First-principles data

crystal	space group	case	theory	remark	result
gaseous Ru(vtms)(CO)3⁻	-	doublet, rearranged, anion of: tricarbonyl(vinyltrimethylsilane)ruthenium	ωB97X-D3(BJ)	-	E_ZPE 4.869 eV
Ru(0001)-(2×2) with 0.25 ML of O in hcp sites	-	C atom (in C6H18N3Ti; bonded to 3 H and N; one of 6 alike) of the adsorbed product of the step Ti(NMe2)4 → Ti(NMe2)3* + NMe2*, adsorption density 0.99 nm⁻²	r2SCAN ΔSCF on r2SCAN+rVV10 geometries	not checked against measurements; the product may have lower forms	initial-state part of the C 1s shift (relative to C bonded to 3 H and N in gaseous Ti(NMe2)4, a mean over 8 such atoms, after adding the adsorbate-free surface's work function) 1.65 eV
protolytic elimination of HI from NbI5 + H2O2 to form Nb(OOH)I4 in the gas phase	-	-	ωB97X-D3(BJ)	-	bond length r(Nb–I) (reactant 1, reacting bond) 2.60 Å; MBO(Nb–I) for the reacting bond in the first reactant 1.27; atomic charge of Nb in the first reactant from Hirshfeld population analysis 0.46 e; internuclear distance of the reacting H–O bond in the second reactant 0.97 Å; BO_Mayer(H–O) of the reacting bond in reactant 2 0.98
RuAl	Pm-3m	adsorbed atomic N on the (110) surface, unreconstructed, with the step along [1-11], on the vicinal (5 4 -1) surface with terraces 10.9 Å wide, one N per 10.3 Å of step, with N at the step, bonded to 1 Ru of the terrace, 1 Ru of the step's edge, 1 Ru of the step's foot and 1 Al of the step's foot	DFT (PBEsol)	converged only to about 0.04 eV	WF shift vs. the pristine surface 0.05 eV
Rh(Me-amd)(CO)2 adsorbed on Rh(111) precovered with 6.4 CH3 per nm²	-	1.57 nm² cell, Me-amd: N,N'-dimethylacetamidinate	RPBE//rev-vdW-DF2	the same calculation in rev-vdW-DF2 missed its lab check on clean surfaces	surface binding energy of the adsorbate, Eb (negative if bound) 0.01 eV
uncovered (111) face of copper	-	C atom (in CH3Al; bonded to 3 H and Al) of the adsorbed product of the step AlMe2* → AlMe* + Me* (earlier: AlMe3 monomer dissociates at its bond to Me), adsorption density 1.14 nm⁻²	PBEsol ΔSCF on r2SCAN+rVV10 geometries	its lab check passed, but had no case like this; the product may have lower forms; the hole is probably overscreened in this small cell	C 1s core-level binding energy (CLBE, Fermi-level reference, aligned to one measured peak) 283.95 eV
(0001) surface of α-Al2O3, hydroxylated with 15.3 bridging OH per nm²	-	reaction O-H* + SiMeCl3 → O-SiMeCl2* + HCl (first ligand exchange), periodic cell with a 1.37 nm² cross section	transition-state theory on r2SCAN+rVV10	this method missed its lab check on barriers	log10(r/s⁻¹) per free site from the gas at 1 Torr and 100 °C -7.3; log10(r/s⁻¹) per free site from the gas at 1 Torr and 200 °C -5.6; log10(r/s⁻¹) per free site from the gas at 1 Torr and 300 °C -4.5; log10(r/s⁻¹) per free site from the gas at 1 Torr and 400 °C -3.7; base-10 logarithm of the forward reaction rate constant (s⁻¹) from the adsorbed complex at 100 °C -1.9; base-10 logarithm of the forward reaction rate constant (s⁻¹) from the adsorbed complex at 200 °C 1.1
Al2SbAs	P-4m2	vanadium (V, which isn't a vacancy) on Al's site, an ordered alloy	r2SCAN+rVV10	-	QTAIM charge of the V atom with the defect in the 0 charge state 1.14 e; QTAIM charge of the V atom with the defect in the -1 charge state 1.02 e
(110)-oriented MgF2 surface	-	ligand transfer F* + GeCl4 → Cl* + GeFCl3, which hands Cl to a top Mg atom (originally bonded to 5 F), lateral cell area of 1.58 nm²	RPBE//r2SCAN+rVV10	r2SCAN+rVV10 missed its lab check on barriers; the ligand ends on another atom; the saddle covers only part of the step	maximum energy climb along the path through desorption, from any state to a later one 0.80 eV
uncovered (111) face of palladium	-	C atom (in C2H5; bonded to 3 H and C) of the adsorbed product of the step ZnEt2 → ZnEt* + Et*, adsorption density 0.95 nm⁻²	r2SCAN+rVV10	the product may have lower forms	C–H bond length 1.10 Å; internuclear distance of the carbon-carbon bond 1.51 Å; vertical position with respect to the top non-H surface atom prior to adsorption 2.8 Å
a shorted capacitor of wurtzite GaN (0001) between V(110) electrodes	-	8 cation planes thick, bcc V strained to fit the film, single domain	spin-polarized r2SCAN+rVV10 on geometries relaxed without spin	the same calculation in HSE06 missed its lab check; an interface reacted; a band edge is near the Fermi level in r2SCAN+rVV10, so carriers may spill into the film; in GaN, electron barriers came out too high and hole barriers too low	n-type SBH (polarization away from the interface) 0.01 eV; conduction-band offset from the electrode Fermi level (P toward the interface) 1.20 eV; Schottky barrier for holes ΦBp (P away from the contact) 2.27 eV; p-type SBH (polarization into the interface) 1.09 eV
acetic acid adsorbed on GaAs(100)-(2×2), ending in As dimers with one H each	-	intact molecule, surface coverage 0.78 nm^-2	HSE06-D3//r2SCAN+rVV10	not checked against measurements	adsorption energy, negative when adsorption is favourable -0.62 eV
PtCl2(CO)2 adsorbed on Si-terminated PtSi(011) (axes b < a < c) precovered with 3.8 CH3 per nm²	-	1.58 nm² cell	RPBE//rev-vdW-DF2	the same calculation in rev-vdW-DF2 missed its lab check on clean surfaces; the layer rearranges into a higher form than its reference, and a lower one may exist; an adsorbed state may be short-lived; it may split as it lands	surface binding energy of the adsorbate, Eb (negative if bound) 1.53 eV
layered hexagonal AlN co-doped with 8.33 cat% Ga and 8.33 cat% Gd, held flat	-	zero pressure, one Al40Ga4Gd4N48 SQS	r2SCAN+rVV10	-	average effective coordination number of Al 4.4; mean bond length at Al sites 1.951 Å; average effective coordination number of Ga 4.6; mean bond length at Ga sites 2.014 Å; average effective coordination number of Gd 4.8; mean bond length at Gd sites 2.225 Å
amorphous CaMgSi2O6	-	reaction Ca-O + H2 → Ca-H + H-O of one molecule with one Ca-O bond, at one 2.47 Å bond picked as typical, with the attacked Ca bonded to 5 O, and the leaving O to 1 Si, 2 Mg and 1 Ca at angles of 92°, 97° and 117° to the bond	r2SCAN+rVV10	barely checked against measurements; a learned potential made the glass; other bonds change too; probably about 0.2 eV too low, to judge by coupled cluster on molecules; the search is unsure in glasses with a metal	activation energy relative to the molecule's lowest-energy state next to the bond 2.72 eV
Si(100)-(2×1), with one OH and one H on each dimer, and every OH on the same side of the row	-	Cl atom (bonded to Sn; Cl-Sn 2.33 Å; one of 3 alike) of intact adsorbed SnCl4, coverage 0.85 per nm²	r2SCAN ΔSCF on r2SCAN+rVV10 geometries	not checked against measurements; the surface is metastable, as it has a lower form; at best metastable, as a reacted form is lower	initial-state component of the Cl 2p3/2 binding energy shift with respect to Cl bound to Sn in gaseous SnCl4 -0.88 eV
perovskite-phase CaTiO3 with 1 tungsten substituted for titanium and 1 calcium vacancy for every 8 formula units	-	lowest in energy of the arrangements tried, cell shape and volume relaxed, space group P1	r2SCAN+rVV10	not checked against measurements	max. O displacement from ideal site 0.50 Å
α-cristobalite SiO2(101) with 4.9 NH2 per nm²	-	etch step (*O)3Si(NH2) + HF(g) + HF(g) → (*O)2SiF(NH2) + *OH + HF(g) (HF breaking the Si-O back bond, with a second HF as the proton's relay), periodic slab with a lateral area of 1.63 nm²	HSE06-D3(BJ)//r2SCAN+rVV10 with a ωB97M-V cluster correction	r2SCAN+rVV10 missed its lab check on barriers; a better way to the gas may need less; a higher saddle may lie on the way; the surface is metastable, as it has a lower form	overall activation barrier including desorption (largest uphill energy difference from any state to a later one) 1.76 eV
a-InGaZnO (In:Ga:Zn = 3:1:1)	-	Zn atom (bonded to 3 O; 3.54 Å from the defect) at an O vacancy (charge 0; the missing O was bonded to 2 In and 2 Zn; nearest metals Zn at 1.5 Å, In at 1.9 Å, In at 2.3 Å, Zn at 2.3 Å and Zn at 3.5 Å)	r2SCAN meta-GGA	not checked against measurements; a learned potential made the glass; it may ionize in a larger cell; with the core hole its sign may differ	ΔEB(Zn 1s, initial state) with respect to the pristine-film Zn average 0.87 eV; defect-induced initial-state shift in the Zn 1s binding energy of the same atom 0.05 eV
amorphous InGaZnO4 of low density (5.24 g/cm³)	-	Zn atom (bonded to 4 O; 3.74 Å from the defect) at an O vacancy with one H 2.3 Å away (charge +1; as H on metal; the missing O was bonded to 1 In, 1 Ga and 1 Zn; the metals nearest to the vacant site are In at 2.1 Å, Zn at 2.4 Å, Ga at 3.3 Å, In at 3.5 Å and Zn at 3.7 Å)	r2SCAN meta-GGA	not checked against measurements; a learned potential made the glass; includes a lasting rearrangement of the glass; without the cell's charged background, about 0.2 eV higher per unit of positive charge; with the core hole its sign may differ	ΔEB(Zn 1s, initial state) with respect to the pristine-film Zn average 0.09 eV; defect-induced initial-state shift in the Zn 1s binding energy of the same atom -0.31 eV
reaction H2O2 + Sc(OH)2(NHScF2(H2O))(H2O) → ScF2(OOH)(H2O) + Sc(OH)2(NH2)(H2O) in water	-	pure water as a continuum only, non-dissociated solutes at 1 mol/L	r2SCAN-D4/SMD//B3LYP-D4	checked against only a few measurements	Gibbs free energy of reaction at 25 °C -68.9 kJ/mol
protolytic elimination of CH4 from B(CH3)3 + N2H4 to form B(CH3)2(NHNH2) in the gas phase	-	-	CCSD(T)//ωB97X-D3(BJ)	the same calculation in ωB97M-V missed its lab check on activation energies	singlet TS enthalpy relative to isolated reactants (T = 298 K) 84.8 kJ/mol
zinc at the coincidence-lattice interface of rhodium (111) with the nitrogen-terminated (0001) face of WC-type TaN	-	substituting on the most open Rh site, one solute atom per 1.00 nm², matched at 16:13 surface cells, rotated by 13.9°, TaN strained by 1.5% and 1.5%	r2SCAN meta-GGA	not checked against measurements; an idealized interface, with no sites tried inside the TaN	solute segregation energy, referenced to a substitutional site in bulk Rh (negative values favour segregation) -0.10 eV
Nb3Al	Pm-3n	free-standing (111) slab, 0.64 nm thick,, 9 atomic layers thick, Al-terminated top and bottom, current in the [10-1] direction at 300 K	PBEsol + non-self-consistent spin-orbit coupling on rescaled r2SCAN geometries	not checked against measurements	ballistic conductance divided by width (Gb/W) 3.60 G₀/nm; G_ballistic/A 0.441 ×10¹⁵ S/m²; ratio of ballistic conductance per cross-sectional area to that of the bulk 0.471; fraction of bulk conductivity at the same constant scattering time 0.368